DFT results

- gaseous Nb(vinyl)Cl4, name: tetrachloro(vinyl)niobium: binary-encounter-Bethe (BEB) theory on Hartree-Fock orbitals with an ωB97M-V threshold (remark: not checked against measurements; Hartree-Fock's electronic state may differ from DFT's) peak total electron-impact ionization cross section 20.1 Å², electron energy at the peak of the ionization cross section 73 eV
- substitutional Cl on one Si site 4.5 Å below the Si-terminated IrSi(011) surface, indices refer to a cell with b < a < c: rev-vdW-DF2 (remark: this method missed its lab check on pure metals; a whole plane shifted sideways, so it may depend on the slab's size) substitution energy (Cl taken from gaseous HCl minus ½ H2, Si returned to solid Si) 4.07 eV
- vacancy of S beside a vacancy of S in the same plane in free-standing monolayer WSSe (Janus 2H): DFT-HSE06 (remark: depends on the cell's size; such values missed their lab check) transition level above valence band (+1/0) -0.19 eV, transition level below conduction band (+1/0) 2.43 eV, transition level relative to the vacuum level (+1/0) -6.01 eV
- polar orthorhombic (Pca21) HfO2 with Si on 3.12% of the cation sites and Sn on 3.12% of the cation sites, stress-free, one quasi-random Hf30SiSnO64 cell, single domain, axis 1 the long one and 3 along the polarization as counted from fluorite: DFT-HSE06 (remark: not checked against measurements) piezoelectric constant d33 -3.1 pm/V, piezoelectric constant d31 -9.6 pm/V, piezoelectric constant d32 -0.8 pm/V, piezoelectric constant d15 -10.4 pm/V, piezoelectric constant d24 6.9 pm/V, piezoelectric constant d33,f of a clamped film (along c) -4.77 pm/V
- amorphous In-Zn oxide (In:Zn = 1:2), O atom (bonded to 1 In and 3 Zn at 1.88 to 2.08 Å), defect-free, quenched sample 2: DFT-r2SCAN (remark: such values missed their lab check; a learned potential made the glass) quadrupole coupling C_Q of ¹⁷O -3.34 MHz, field-gradient asymmetry η 0.31
- polar orthorhombic (Pca21) ZrO<sub>2</sub> with Mg on 3.12% of the cation sites and compensating vacancies on 1.56% of the O sites, ε = +1% (biaxial), (111) film, Zr<sub>31</sub>MgO<sub>63</sub> SQS supercell, uniform P reversal, oxygen moving across the cation planes via a Pbcm structure: r2SCAN+rVV10 (remark: not checked against measurements) switching barrier 133.8 meV per formula unit, energy of the reversed state relative to the start, with the dopants left in place -0.5 meV per formula unit, spontaneous polarization (half the charge switched along c) 67.3 μC/cm², spontaneous polarization (normal to the film) 38.8 μC/cm²
- I in place of one Ni atom in the top plane of the ferromagnetic Ni(111) surface, iodine relaxes away from the ideal site: rev-vdW-DF2 (remark: this method missed its lab check on pure metals) substitution energy (I taken from gaseous HI minus ½ H2, Ni returned to ferromagnetic solid Ni) -1.37 eV, segregation energy (from the like site 4.0 Å deep, negative if this site is favored) -3.54 eV
- adsorbed CH<sub>2</sub>N on the Al-terminated γ-TiAl(110) surface: rev-vdW-DF2 shortest bond from adsorbate C to surface Al 2.02 Å, shortest bond from adsorbate N to surface Al 2.02 Å, shortest bond from adsorbate N to surface Ti 2.03 Å, C-H bond length within the adsorbate 1.10 Å, C-N bond length within the adsorbate 1.47 Å
- cleavage of the S(OH)<sub>2</sub>–O bond in gas-phase SO(OH)<sub>2</sub>, parent molecule: sulfurous acid: B2GP-PLYP-D3(BJ)//ωB97X-D3(BJ) (remark: not checked against measurements) bond dissociation energy at 0 K 4.86 eV
- diamond cubic Si [Fd-3m], interstitial Y, charge 0, spin 3/2, about Td symmetry, nucleus: Si with 4 Si at 2.30 to 2.35 Å, 4.86 Å from the atom with the most spin, mean of 4 alike: r2SCAN on HSE06 geometries (remark: the ground state is unsure; probably depends on the cell's size; the isotropic part lacks core polarization) isotropic ²⁹Si hyperfine coupling a -6.09 MHz, axial ²⁹Si hyperfine coupling b (A∥ = a + 2b) 0.15 MHz
- monoclinic HfO<sub>2</sub>, C substituting for Hf (CHf), atoms exchanged with reservoirs of the pure elements: r2SCAN with HSE06 band edges (remark: not checked against measurements) formation energy with Fermi level in mid gap 9.52 eV, most stable charge with Fermi level in mid gap 0.00 e
- gaseous cyclo[C(CH2CH3)(SiH3)CHCHCHCH]: PBE0-D3(BJ) longest Si-H distance 1.49 Å